Simulation summary

At the PBEsol on HSE06 geometries level, a Mg_{Ti} center in antiferrodistortive strontium titanate (charge -1, spin 1/2, about C1 symmetry, nucleus: Sr with 12 O at 2.61 to 2.92 Å, 2.61 Å from the atom with the most spin) (remark: this charge is never the stable one; some of the distortion may be the host's own; the isotropic part lacks core polarization) shows an isotropic ⁸⁷Sr hyperfine coupling a of 2.73 MHz and an axial ⁸⁷Sr hyperfine coupling b (A∥ = a + 2b) of -0.24 MHz.